Si-I, Zn substitutional next to the C interstitial, charge -1, spin 1/2, about C2v symmetry, nucleus: Si with 1 Zn at 2.29 Å and 3 Si at 2.32 to 2.33 Å, 3.5 Å from the atom with the most spin, mean of 2 alike | hybrid DFT (HSE06) (remark: a lower, rearranged state exists; the isotropic part lacks core polarization) | ²⁹Si HFC A<sub>xx</sub> (principal value of smallest magnitude) -53.5 MHz | median-magnitude eigenvalue of A(²⁹Si) -53.5 MHz | silicon-29 hyperfine interaction along the principal axis of strongest coupling -66.5 MHz
beta-Si3N4 [P63/m], C on Si's site next to O on N's site, charge -2, spin 1/2, on the N site with 3 Si at a mean 1.74 Å, about C1 symmetry, nucleus: Si with 1 O at 1.64 Å, 3 N at 1.75 to 2.08 Å and 1 C at 1.95 Å, 1.95 Å from the atom with the most spin | hybrid DFT (HSE06) (remark: the isotropic part lacks core polarization) | ²⁹Si HFC A<sub>xx</sub> (principal value of smallest magnitude) 34.5 MHz | median-magnitude eigenvalue of A(²⁹Si) 35.7 MHz | silicon-29 hyperfine interaction along the principal axis of strongest coupling 40.0 MHz
α-quartz SiO<sub>2</sub>, substitutional C impurity at the Si site next to a substitutional N impurity at the O site, charge 0, spin 1/2, about C1 symmetry, nucleus: Si with 3 O at 1.61 to 1.62 Å and 1 N at 1.74 Å, 1.74 Å from the atom with the most spin | hybrid DFT (HSE06) (remark: the isotropic part lacks core polarization) | ²⁹Si HFC A<sub>xx</sub> (principal value of smallest magnitude) 38.2 MHz | median-magnitude eigenvalue of A(²⁹Si) 40.6 MHz | silicon-29 hyperfine interaction along the principal axis of strongest coupling 41.8 MHz
3C-SiC [F-43m, cubic], substitutional O impurity at the C site next to a missing Si atom, 3C polytype, charge +1, spin 3/2, about C3v symmetry, nucleus: Si with 4 C at 1.88 to 1.89 Å, 4.61 Å from the atom with the most spin, mean of 6 alike | hybrid DFT (HSE06) (remark: a state with opposed spins is lower; not HSE06's ground state; the isotropic part lacks core polarization) | ²⁹Si HFC A<sub>xx</sub> (principal value of smallest magnitude) -1.70 MHz | median-magnitude eigenvalue of A(²⁹Si) -1.76 MHz | silicon-29 hyperfine interaction along the principal axis of strongest coupling -3.05 MHz
zinc blende Si<sub>0.5</sub>Ge<sub>0.5</sub>, missing Ge atom, an ordered alloy, charge -3, spin 1/2, about C2v symmetry, nucleus: Si with 4 Ge at 2.41 to 2.46 Å, 4.39 Å from the atom with the most spin, mean of 2 alike | hybrid DFT (HSE06) (remark: a lower, rearranged state exists; the state is in doubt; the isotropic part lacks core polarization) | ²⁹Si HFC A<sub>xx</sub> (principal value of smallest magnitude) -35.1 MHz | median-magnitude eigenvalue of A(²⁹Si) -36.2 MHz | silicon-29 hyperfine interaction along the principal axis of strongest coupling -50.9 MHz